Simulation summary

4H-SiC, Sc(Si), substitutional 2a site bonded to 4 C, mean bond length at the site 1.88 Å, atoms exchanged with the pure elemental phases by HSE06 (remark: a hybrid suits this metal reservoir poorly; not checked against measurements) -> formation energy with Fermi level in mid gap 1.82 eV, most stable charge with Fermi level in mid gap -1 e, formation energy with Fermi level at valence band top (charge 0) 2.95 eV, formation energy with Fermi level at valence band top (charge -1) 3.39 eV
Pca21-phase ZrO₂ with yttrium on 6.25% of its cation sites, 1.56% of its O sites vacant to compensate and a further 3.12% vacant without compensation, fully relaxed, one Zr₃₀Y₂O₆₁ SQS, uniform switching through the tetragonal P4_2/nmc structure by PBEsol (remark: not checked against measurements) -> switching barrier 47.0 meV per formula unit, energy of the reversed state relative to the start, with the dopants left in place 31.1 meV per formula unit, spontaneous polarization (half the charge switched along c) 49.3 μC/cm²
gas-phase reaction HfCpCl3 + Si(OSiH3)3 → HfCpCl2 + SiCl(OSiH3)3, second reactant: a molecular model of an E′ centre, which is a threefold Si with an unpaired electron; surface modeled: silica by ωB97X-D3(BJ) -> Hf-Cl distance (reacting bond in the first reactant) 2.35 Å, Hf-Cl Mayer bond order (reacting bond in the first reactant) 1.10, Hirshfeld charge on the Hf in the first reactant 0.56 e
As on Te's site in free-standing monolayer 2H-MoTe2 by r2SCAN+rVV10 (remark: such values missed their lab check) -> transition level above valence band (+1/0) -0.25 eV, transition level below conduction band (+1/0) 1.42 eV, transition level relative to the vacuum level (+1/0) -5.32 eV, transition level above valence band (0/-1) 0.34 eV, transition level below conduction band (0/-1) 0.83 eV, transition level relative to the vacuum level (0/-1) -4.74 eV
clean (110) surface of tungsten, reaction MoO2Cl2 → MoO2Cl* + Cl* at a full inhibitor layer of acetylacetone (enol) (bound by Hacac → C5H7O2* + ½ H2; 2.7 per nm²), lateral cell area: 1.48 nm² by optB88-vdW//r2SCAN+rVV10 (remark: not checked against measurements) -> reaction energy (from the separated reactants to the adsorbed products) -2.02 eV
Si, B(Si)–Crᵢ, charge +1, spin 2, about Cs symmetry, nucleus: Cr with 1 B at 2.23 Å and 9 Si at 2.47 to 2.82 Å, part of the defect and with the most spin by DD-PBE0 on HSE06 geometries (remark: transition-metal guests' couplings missed their lab check; the orbital term is left out, and may be large) -> isotropic ⁵³Cr hyperfine coupling a 15.4 MHz, axial ⁵³Cr hyperfine coupling b (A∥ = a + 2b) 3.17 MHz
dissociation of adsorbed SiH₂I into adsorbed SiH₂ and an adsorbed I atom on Si-terminated IrSi(011) (axes b < a < c) by harmonic transition-state theory on RPBE//rev-vdW-DF2 -> log10 of the forward rate constant in s⁻¹ (200 °C) 11.2, log10 of the forward rate constant in s⁻¹ (300 °C) 11.5, log10 of the forward rate constant in s⁻¹ (400 °C) 11.6, log10 of the backward rate constant in s⁻¹ (300 °C, per site at unit coverages) 9.2
low-density non-crystalline InGaZnO₄ (mass density 5.24 g/cm³), In atom (bonded to 6 O; 3.86 Å from the defect) at an O vacancy holding one H (charge -1; as H on metal; the missing O was bonded to 2 In and 1 Ga; nearest metals Ga at 1.8 Å, In at 2.2 Å, In at 2.5 Å, Ga at 3.2 Å and In at 3.5 Å) by r²SCAN (remark: such values missed their lab check, which had only other elements; a learned potential made the glass; metals trap two of the electrons, and in HSE06 such forms are almost never as stable as charge +1; includes a lasting rearrangement of the glass) -> quadrupole coupling C_Q of ¹¹⁵In -142 MHz, field-gradient asymmetry η 0.42
gas-phase reaction Rh(C5Me5)(CO)2 → Rh(C5Me5)(CO) + CO by PBE0-D3(BJ) -> Rh-C distance to the leaving ligand in the reactant 1.849 Å, total Wiberg-Mayer bond order to the leaving ligand 1.01, relaxed force constant of the bond that breaks 334 N/m, Bader charge on the leaving ligand in the reactant -0.17 e, electronic dissociation energy to unrelaxed fragments 256 kJ/mol
AlB2-type ScB2 (space group P6/mmm) by HSE06 (remark: not checked against measurements) -> ballistic conductance per area (across the (0001) plane) 0.618 ×10¹⁵ S/m², ballistic conductance per area (across the (10-10) plane) 0.672 ×10¹⁵ S/m², ballistic conductance per area (across the (11-20) plane) 0.667 ×10¹⁵ S/m², ballistic conductance per area (across the (10-11) plane) 0.652 ×10¹⁵ S/m², ballistic conductance per area (mean over all planes) 0.654 ×10¹⁵ S/m²
SiH3(NEt2) adsorbed on bare NiAl(110), coverage 1.08 per nm², intact by r2SCAN+rVV10 -> deformation energy of the surface 0.54 eV, deformation energy of the adsorbate 2.11 eV, interaction energy of the deformed adsorbate and surface -4.65 eV, nonlocal dispersion term of the adsorption energy -0.57 eV
a-Si₃N₄ surface bearing 4.3 NH₂ groups and 4.3 NH groups per nm², reaction [CHO2]* + MoCl5 → Cl* + [CHO2]MoCl4 at a full inhibitor layer of HCOOH (bound by HCOOH + NH2* → CHO2* + NH3; 4.3 per nm²), less one molecule per cell,, lateral cell area: 1.16 nm² by HSE06-D3(BJ)//r2SCAN+rVV10 (remark: not checked against measurements; its edge-sharing tetrahedra may be unusually reactive; one patch of a glass that a learned potential made; the slab has a lower form) -> reaction energy (from the separated reactants to the adsorbed products) -0.28 eV
free pair of neutral bromine and ruthenium atoms, lowest-energy state found, with respect to the isolated atoms by scalar-relativistic LDA (remark: not checked against measurements) -> interaction energy (0.3 Å apart) 9497.5 eV, interaction energy (0.35 Å apart) 6341.8 eV, interaction energy (0.4 Å apart) 4453.0 eV, interaction energy (0.45 Å apart) 3210.1 eV, interaction energy (0.5 Å apart) 2284.1 eV, interaction energy (0.6 Å apart) 1232.4 eV
NEt3 adsorbed on Ru(0001), with a quarter layer of O in hcp hollows (2×2), 0.99 intact molecules per nm² by rev-vdW-DF2 (remark: not checked against measurements) -> adsorption energy (negative if bound) -1.05 eV
2H-phase MoSe₂ (P63/mmc) with 12.5% substitution of Re for Mo (dopant density 2.0×10²¹ cm⁻³), layered bulk, neutral dopants in a periodic supercell, undoped r2SCAN+rVV10 lattice parameters, without SOC by r2SCAN on r2SCAN+rVV10 geometries (remark: not checked against measurements) -> energy of the conduction valley at 0.25 of the way from K to H relative to the band edge (undoped host) 0.179 eV, depth of the valence valley at K below the valence band edge (undoped host) 0.323 eV, change on doping in the depth of the valence valley at K below the valence band edge 0.006 eV
adsorbate-free cubic-phase TaN(100) with structural distortion, surface Ta atom (bonded to 5 N, and to O of the adsorbate; 0.6 Å below the adsorbate-free surface's top heavy atom; one of 2 alike) beside reacted HCOOH (split into CHO2 (on Ta) and H (on N)), 0.65 nm⁻² coverage by r2SCAN ΔSCF on r2SCAN+rVV10 geometries (remark: its lab check passed, but had no case like this; the thin slab distorts; the surface is metastable, as it has a lower form; the slab is probably too thin, so it may be 0.4 eV off; other products may be lower) -> core-level Ta 4f7/2 binding-energy shift (relative to the substrate's own line) 0.06 eV, initial-state part of the Ta 4f7/2 shift (relative to the substrate's own line) -0.08 eV, final-state (screening) part of the Ta 4f7/2 shift (relative to the substrate's own line) 0.14 eV